{"compound": "IrCo5Mn6", "space_group": "Immm", "method": "r²SCAN", "formation enthalpy [eV per atom]": -0.17}
{"compound": "Sn4Au3As", "space_group": "Cmmm", "method": "r²SCAN", "formation enthalpy [eV per atom]": -0.08}